When GeS<sub>7</sub>Sb<sub>2</sub> in P2<sub>1</sub> is calculated with r²SCAN+rVV10, the energy of formation is -0.23 eV/atom.
We ran r²SCAN+U on Fe<sub>2</sub>O<sub>5</sub>Sr in Pbam and found that its energy of formation is -1.79 eV/atom.
When Ti4Mn4N in Pmna is calculated with r2SCAN meta-GGA, the energy of formation is -0.54 eV/atom.
When CaCl2 in P42/mnm is calculated with r2SCAN meta-GGA, the energy of formation is -2.74 eV/atom. As measured, CaCl2 (hydrophilite, Pnnm) has a formation enthalpy of -2.749 eV/atom (298.15 K).
We ran r2SCAN meta-GGA on Li2AuSiO4 in C2/c and found that its energy of formation is -1.99 eV/atom.
When VNiSi2 in Pnnm is calculated with r2SCAN meta-GGA, the energy of formation is -0.47 eV/atom.
When Bi$_{2}$AlO$_{5}$ in Pmc2$_{1}$, No. 26 (spin-paired calculation) is calculated with r²SCAN+U+rVV10, the energy of formation is -1.89 eV/atom.
When Mo2Si2O7 in C2/m is calculated with r²SCANh, the energy of formation is -2.41 eV/atom.
When BaNS<sub>4</sub>V<sub>3</sub> in P2<sub>1</sub> is calculated with r2SCAN meta-GGA, the energy of formation is -1.45 eV/atom.
We ran r2SCAN meta-GGA on FeHfMnN<sub>3</sub> in P2<sub>1</sub>/m and found that its energy of formation is -0.89 eV/atom.
When MgNpO<sub>6</sub>Ru in Pmmm is calculated with r2SCAN meta-GGA, the energy of formation is -2.15 eV/atom.
When half-Heusler CoSbV is calculated with r²SCAN+rVV10, the energy of formation is -0.19 eV/atom.
When Co<sub>2</sub>RhSb<sub>3</sub> in P2/m is calculated with r²SCAN+rVV10, the energy of formation is -0.24 eV/atom.
We ran r²SCAN+rVV10 on BiBO<sub>3</sub> (bismuth orthoborate) in R3m and found that its energy of formation is -1.99 eV/atom.
When BiFeInTe4 in P-1 is calculated with r²SCAN+rVV10, the energy of formation is -0.25 eV/atom.
We ran HSE06+D3 on C<sub>42</sub>H<sub>22</sub>O<sub>2</sub>N<sub>6</sub>S<sub>8</sub> in P-1 and found that its energy of formation is 0.07 eV/atom.
We ran r2SCAN meta-GGA on B<sub>6</sub>Ta in P6<sub>3</sub>/mmc and found that its energy of formation is 0.03 eV/atom.
We ran r2SCAN meta-GGA on Cu<sub>3</sub>Te<sub>5</sub>Ti<sub>2</sub>Tl in Cmcm and found that its energy of formation is -0.41 eV/atom.
When N<sub>2</sub>O<sub>7</sub>Si in P-1 is calculated with r²SCAN+rVV10, the energy of formation is -1.04 eV/atom.
We ran r²SCAN+U+rVV10 on Co2Sb2O5 in P-1 and found that its energy of formation is -1.36 eV/atom.
When CaH<sub>7</sub>Ni<sub>5</sub> in P6<sub>3</sub>mc is calculated with r2SCAN meta-GGA, the energy of formation is -0.18 eV/atom.
When SbAs (antimony arsenide) in Pmna is calculated with r²SCAN+rVV10, the energy of formation is 0.03 eV/atom.
When Ge<sub>3</sub>InN<sub>3</sub> in Pm is calculated with r2SCAN meta-GGA, the energy of formation is -0.05 eV/atom.
We ran r²SCAN+rVV10 on CaMgTe2 in P3m1 and found that its energy of formation is -1.36 eV/atom.